Calculated properties

At the r2SCAN+rVV10 level, the (001) facet of Pb6O4(BO3)(NO3) (Pmmn) (outermost layer 2 O, subsurface N) shows a cleavage energy of 28.7 meV/Å^2 and a mean of the two principal surface stresses (tension positive) of -0.1 N/m.
According to r2SCAN+rVV10, the (0001) facet of Sb4Te3 (R-3m) (outermost layer Te, subsurface Sb, Te, Sb, Te and Sb) has a cleavage energy of 20.5 meV/Å^2 and a mean of the two principal surface stresses (tension positive) of 0.2 N/m.
According to r2SCAN+rVV10, the (001) facet of copper metasilicate (Pmma) (outermost layer O (out of SiO), subsurface Si (out of SiO) and 2 O) has a cleavage energy of 39.2 meV/Å^2, an occupied surface-state level above the bulk VBM of 0.15 eV and a mean of the two principal surface stresses (tension positive) of 0.1 N/m.
At the r2SCAN+rVV10 level, the (0001) facet of lead zirconate (R-3) (outermost layer Pb, subsurface 3 O) shows a cleavage energy of 22.0 meV/Å^2 and a mean of the two principal surface stresses (tension positive) of 0.7 N/m.
At the r2SCAN+rVV10 level, the (0001) surface of AlGeTe3 (P-31m) (ending in 3 Te over Ge) shows a cleavage energy of 16.9 meV/Å^2 and a mean of the two principal surface stresses (tension positive) of 0.0 N/m.
At the r2SCAN+rVV10 level, the (0001) facet of TbH2Br (R-3m) (outermost layer Br, subsurface Tb) (remark: 4f levels left out) shows a cleavage energy of 15.8 meV/Å^2 and a mean of the two principal surface stresses (tension positive) of 0.0 N/m.
According to r2SCAN+rVV10, the (100) facet of MnAsS4 (C2/m) (outermost layer 2 S, subsurface MnAs) has a cleavage energy of 20.4 meV/Å^2 and a mean of the two principal surface stresses (tension positive) of 0.1 N/m.
At the r2SCAN+rVV10 level, the (0001) facet of SiAsSe3 (R-3) (outermost layer 3 Se, subsurface Si) shows a cleavage energy of 15.1 meV/Å^2 and a mean of the two principal surface stresses (tension positive) of 0.0 N/m.
According to r2SCAN+rVV10, the (100) surface of Mg(NH3)(H5BN)2 (P21/c) (ending in half a plane of H over half a plane of H, N, half a plane of H and B) has a cleavage energy of 22.1 meV/Å^2 and a mean of the two principal surface stresses (tension positive) of -0.1 N/m.
According to r2SCAN+rVV10, the (0001) facet of Sn3IrS8 (R-3m) (outermost layer S, subsurface 3 S) has a cleavage energy of 20.7 meV/Å^2 and a mean of the two principal surface stresses (tension positive) of 0.3 N/m.
According to r2SCAN+rVV10, the (100) surface of Sb2Se3 (C2/m) (ending in Se over Sb) has a cleavage energy of 25.3 meV/Å^2 and a mean of the two principal surface stresses (tension positive) of 0.0 N/m.
According to r2SCAN+rVV10, the (001) surface of IrNb3S8 (C2/c) (ending in S over 2 S) has a cleavage energy of 24.3 meV/Å^2 and a mean of the two principal surface stresses (tension positive) of 0.1 N/m.